DFT results

Crystal; Space group; System; Theory; Remark; Defect formation energy [eV]
V2Ru3; I4/mmm, tetragonal; neutral Vac_Ru defect (4-fold site), 25-atom cell, V-rich growth conditions; DFT-HSE06; doubtful: it includes the strain energy of another functional's geometry; 1.39
InCuHfSe3; Cmcm, orthorhombic; neutral Cu_Hf defect, 36-atom cell, chemical potentials of the pure elements; DFT-PBEsol; -; 4.40
TaWS4; R3m; neutral Ta-on-W antisite, 24-atom cell, from the pure elements; MACE-MPA-0 (machine-learned potential); doubtful: it includes the strain energy of another functional's geometry; -0.76
Sb3Se4; R-3m; neutral Se vacancy (3-fold site), 49-atom cell, Se-rich; rVV10; -; 1.14
NaMgIrH6; F-43m, cubic; neutral Na_Mg defect, 36-atom cell, chemical potentials of the pure elements; DFT (LDA); doubtful: it includes the strain energy of another functional's geometry; 2.32
CoGa2Al6; P31m; neutral Al-on-Ga antisite, 54-atom cell, from the pure elements; r2SCAN+SOC; -; 0.26
Cu2GaAlO4; Pmma, orthorhombic; neutral Ga_Cu defect (site 2 of 2), 32-atom cell, chemical potentials of the pure elements; DFT-r2SCAN; -; 0.51
Mg3Cd3S5Se; Pm, monoclinic; neutral V_Mg defect (site 1 of 3), 24-atom cell, chemical potentials of the pure elements; DFT-PBEsol; doubtful; 5.51
V2IrCoSi2; Pm, monoclinic; neutral Vac_V defect (site 1 of 8), 48-atom cell, chemical potentials of the pure elements; DFT-PBEsol; -; 4.40
YHf3N4; P63/mmc, hexagonal; neutral V_Hf defect (site 2 of 2), 48-atom cell, chemical potentials of the pure elements; MACE-MPA-0 (machine-learned potential); -; 3.08
Mo4NiCuAl10; Pmmm, orthorhombic; neutral V_Mo defect (site 2 of 3), 32-atom cell, chemical potentials of the pure elements; DFT-r2SCAN; -; 2.10
Sn2BiSb3Te8; Cm, monoclinic; neutral Sn_Te defect (site 7 of 8), 42-atom cell, chemical potentials of the pure elements; SevenNet-0 (machine-learned potential); doubtful: it includes the strain energy of another functional's geometry; 0.74
TaWGeSi3; P4mm, tetragonal; neutral V_Si defect (next to 1 Ge, 4 Si, 1 Ta and 4 W), 24-atom cell, chemical potentials of the pure elements; DFT-PBEsol; -; 3.31
Sc4SiAsS2; P2/m, monoclinic; neutral V_As defect, 32-atom cell, chemical potentials of the pure elements; TM; doubtful: it includes the strain energy of another functional's geometry; 3.39
In3SbSe2; I4/mmm; neutral Sb-on-In antisite (next to 1 Sb and 5 Se), 30-atom cell, from the pure elements; r2SCAN+SOC; doubtful: it includes the strain energy of another functional's geometry; 1.21
YHf2Zr3N6; P-1, triclinic; neutral N_i defect, 36-atom cell, chemical potentials of the pure elements; MACE-MPA-0 (machine-learned potential); -; 2.48